DFT results

crystal & system & functional & remark & ¹¹⁵In nuclear quadrupole coupling constant (C_Q) [MHz] \\
\hline
amorphous InGaZnO4 (cooled at 270 K/ps) & In atom (bonded to 6 O at 2.07 to 2.42 Å), defect-free, quenched sample 3 & HSE06 on r2SCAN geometries & such values missed their lab check, which had only other elements; a learned potential made the glass & 238 \\